First-principles data

Ag3TiF8 in C222; DFT (r2SCAN); resistivity times mean free path along worst axis: 904 ×10⁻¹⁶ Ω m²; spin polarisation of current: -100 %
Ti$_4$InSiN$_2$ in P$\bar{6}$m2; DFT (r2SCAN); resistivity times mean free path along worst axis: 23.8 ×10⁻¹⁶ Ω m²
Gd$_3$RhAu$_2$In$_3$ in P$\bar{6}$2m; DFT (r2SCAN); resistivity times mean free path along worst axis: 37.1 ×10⁻¹⁶ Ω m²
BaNiSn$_2$ in Cmmm; DFT (r2SCAN); resistivity times mean free path along worst axis: 73.9 ×10⁻¹⁶ Ω m²
Ni$_2$NbSn in P6$_3$/mmc; DFT (r2SCAN); resistivity times mean free path along worst axis: 17.0 ×10⁻¹⁶ Ω m²
Ni$_3$Rh$_4$Si in I4/mmm; DFT (r2SCAN); resistivity times mean free path along worst axis: 12.0 ×10⁻¹⁶ Ω m²; spin polarisation of current: -5 %
Ba4PdSn in C2/c; DFT (r2SCAN); resistivity times mean free path along worst axis: 84.4 ×10⁻¹⁶ Ω m²; spin polarisation of current: -19 %
Ba5MgAg4 in P4/mmm; DFT (r2SCAN); resistivity times mean free path along worst axis: 18.4 ×10⁻¹⁶ Ω m²
CaPd$_2$Al$_{10}$ in Cmcm; DFT (r2SCAN); resistivity times mean free path along worst axis: 33.0 ×10⁻¹⁶ Ω m²
La$_2$Ga$_3$ in Cmcm; DFT (r2SCAN); resistivity times mean free path along worst axis: 53.2 ×10⁻¹⁶ Ω m²
LaInGe in Cmcm; DFT (r2SCAN); resistivity times mean free path along worst axis: 50.5 ×10⁻¹⁶ Ω m²
CaZr4Rh5 in P4/mmm; DFT (r2SCAN); resistivity times mean free path along worst axis: 14.6 ×10⁻¹⁶ Ω m²